formula & case & method & remark & result \\
\hline
oxygen vacancy near the a-La$_2$O$_3$/a-HfO$_2$ interface & 0.5 Å into the amorphous La2O3 from interface 1, at a site bonded to 1 Hf + 3 La & HSE06 & one site in one model; this method missed its lab check & optical (vertical) transition level ε$_{opt}$(+1→0) with respect to the valence band maximum of amorphous La$_2$O$_3$ 4.54 eV; E(q = 0, geometry of q = +1) − E(q = 0, relaxed geometry) 0.87 eV; optical (vertical) transition level ε$_{opt}$(0→+1) with respect to the valence band maximum of amorphous La$_2$O$_3$ 2.76 eV; E(q = +1, geometry of q = 0) − E(q = +1, relaxed geometry) 0.91 eV; mass-weighted atomic displacement on charge capture or emission, ΔQ (+1/0) 4.3 amu^½ Å \\
an O vacancy near the interface of amorphous La2O3 on amorphous SiO2 & 6.0 Å into the amorphous SiO2 from interface 1, at a site bonded to 2 Si & HSE06 & one site in one model; a metastable level; this method missed its lab check; includes rebonding & optical (vertical) transition level ε$_{opt}$(+2→+1) with respect to the valence band maximum of amorphous La$_2$O$_3$ 3.83 eV; E(q = +1, geometry of q = +2) − E(q = +1, relaxed geometry) 3.16 eV; mass-weighted atomic displacement on charge capture or emission, ΔQ (+2/+1) 9.8 amu^½ Å \\